Computed values

Within r2SCAN+rVV10, a Si atom (bonded to 2 F, and to 3 Cu of the surface) of intact adsorbed SiF2 on bare Cu(111) (coverage 1.14 per nm²) is found to have a bond length Si-F of 1.59 Å, a shortest bond length Si-Cu (to the surface) of 2.27 Å, a longest bond length Si-Cu (to the surface) of 2.83 Å and a height above the adsorbate-free surface's top heavy atom of 1.9 Å.

Within r2SCAN+rVV10, a surface Si atom (bonded to F and 2 N, and to O of the adsorbate; 1.1 Å below the adsorbate-free surface's top heavy atom) beside adsorbed atomic O on β-phase Si3N4(0001) with F and NH densities of 6.0 and 6.0 per nm² (θ = 0.67 nm⁻²) (remark: a bond of the surface opens) is found to have a bond length Si-F of 1.60 Å, a shortest bond length Si-N of 1.71 Å, a longest bond length Si-N of 1.73 Å and a bond length Si-O (to the adsorbate) of 1.64 Å.